Calculated properties

With r2SCAN, we obtain for AlIn2P3 [No. 119] a LTC in the direction of easiest heat flow at 300 K from the phonon Boltzmann equation at the r2SCAN level of 38.30 W/mK.
With HSE06, we obtain for orthorhombic Ca2Si [Pnma] a net spin moment of 0.00 μB/atom.
With Boltzmann equation in the hybrid HSE06, with Sr's mass set to 137.3, we obtain for CrMgSrF7 [No. 14] (temperature: 300, mass of: Sr, mass: 137.3) a mean relative phonon linewidth at 300 K (BTE, HSE06, one element's mass changed) of 4.80 %, a wave-like tunneling fraction of κ_L at 300 K from the HSE06 Boltzmann transport equation with one element's atomic mass altered of 47.00 %, a four-phonon scattering fraction for heat-carrying phonons at 300 K (BTE, HSE06, one element's mass changed) of 15.0 % and a MFP above which phonons carry half of the heat at 300 K (HSE06 Boltzmann transport, mass of one element altered) of 3.0 nm.
With HSE06, we obtain for TaSb3O8 [Pc] a theoretical energy gap of 3.51 eV.
Calculations on SnCdRb2Te4 [No. 121] with r2SCAN yield a cell volume per atom of 37.4 Å³/atom.
Calculations on AlTi2Si3 [No. 38] with r2SCAN, for the best-conducting or the mean polarisation (remark: above a zero of ε1 at 0.92 eV that is too damped to count) yield an energy of the first plasmon for the polarisation of highest conductivity or averaged over polarisations of 18.69 eV.
Calculations on Lu4SiSe3 [No. 139] with r2SCAN, from the optical spectrum yield a ħω_p (Drude) of 4.60 eV.
With r2SCAN+rVV10, we obtain for MnAs2S4 [No. 12] a theoretical energy gap of 0.89 eV.
Calculations on NiTh2C2 [No. 139] with phonons alone in r2SCAN, at 300 K yield an electron MFP at 300 K from r²SCAN of 15.6 nm.
Calculations on WTaAgO6 [No. 46] with r2SCAN+rVV10 yield a modulus of elasticity in shear of 53 GPa and a Young's modulus of elasticity of 138 GPa.
With r2SCAN with independent particles and HSE06's gap, where absorption reaches 1 per μm, we obtain for CdK4P2 [No. 166] (remark: by direct transitions alone, 0.67 eV above the indirect gap) an optical absorption edge taken at α = 1 μm⁻¹ of 2.11 eV.
With r2SCAN, we obtain for In2ZnCu2S5 [No. 8] a cell volume per atom of 20.9 Å³/atom.
With HSE06 with spin-orbit coupling, we obtain for ZnCa2Ge2O7 [No. 113] a HSE06 direct–fundamental gap difference including SOC of 0.00 eV and a spin–orbit lowering of the HSE06 gap E_g of 0.00 eV.
Calculations on OsBa3N3 [No. 176] with r2SCAN yield a max. atomic moment of 0.50 Bohr magnetons, a magnetic polarization J of 0.00 T and an E(lowest non-FM order) − E(FM) of -52 meV per magnetic atom.
With PBEsol, we obtain for Ni2Zn2Ge [P-3m1] (wavelength: 555, thickness: 200) a CIELAB b* of 4, a chroma in the L*a*b* color space of 6, a flat-surface solar absorptance of 40 %, a luminous transmittance in daylight (200 nm film) of 0.00 %, a hyperbolic window width ΔE of 0.00 eV and a reflectance contrast between polarisations at 555 nm of 2 points.
With r2SCAN, we obtain for sulvanite-type NbCu3Te4 a ΔH_f of -0.36 eV/atom.
With r2SCAN+rVV10, we obtain for a (100)-oriented Sc2SiTe4 surface [No. 12] an E_surf of 0.22 J/m².
Calculations on HfZnN2 [No. 156] (temperature: 300, grain: 2) with HSE06 yield a phonon thermal conductivity along c at 300 K from Boltzmann transport calculations with the HSE06 hybrid functional of 9.11 W/mK.
Calculations on Au2AsP2 [C2/m] with r2SCAN yield a net spin moment of 0.00 μB/atom.
Calculations on a (10-1)-oriented Na2AlSnP3O12 surface [No. 9] with r2SCAN (remark: may be polar) yield an E_surf of 0.89 J/m².
Calculations on TiY8N6 [No. 148] with Meep, on r2SCAN yield a wire-grid polarizer extinction ratio at 365 nm of 8.9 dB and a WGP transmission T (λ = 365 nm) of 71 %.
With r2SCAN+rVV10, we obtain for SnPb3Te4 [No. 166] a cell volume per atom of 33.6 Å³/atom.
Calculations on Cd5Te4S [No. 160] with r2SCAN yield a D_calc of 5.54 g/cm^3, a signed distance to the hull of all other phases (positive above) of 32 meV per atom and a cohesive energy (E_coh) of 2.32 eV/atom.
Calculations on NiSO4 [Cmcm] with Boltzmann equation in r2SCAN+U yield an off-diagonal share of the phonon thermal conductivity at 300 K (Hubbard-corrected r2SCAN) of 2.09 % and a mean relative phonon linewidth at 300 K (r2SCAN+U) of 1.2 %.
Calculations on Ta2Zr2C3 [No. 166] with r2SCAN yield a ΔH_f of -0.87 eV/atom.
With r2SCAN, we obtain for the (321) surface of Sr2Ni3Ge5 [Ibam] (no spin) an E_surf of 0.97 J/m².
With r2SCAN, we obtain for Zn3CuBa3 [No. 44] a ΔH_f of -0.13 eV/atom.
Calculations on Ag2S3 [No. 15] with HSE06, of the electrons alone, at long wavelengths yield an optical anisotropy Δn of 0.465 and a refraction index of 2.179.
Calculations on ScAg5F8 [No. 5] with HSE06 yield a theoretical energy gap of 2.80 eV.
Calculations on Mn2O4B [No. 14] with r2SCAN+U, with HSE06's ε∞ yield an ε_s of 10.8.
Calculations on Cd2HgMgSe4 [No. 121] with r2SCAN yield a theoretical smallest direct band-gap energy E_g,dir of 1.12 eV.
With r2SCAN, we obtain for a (112)-oriented Nb7Ta3 surface [No. 12] a WF of 4.65 eV.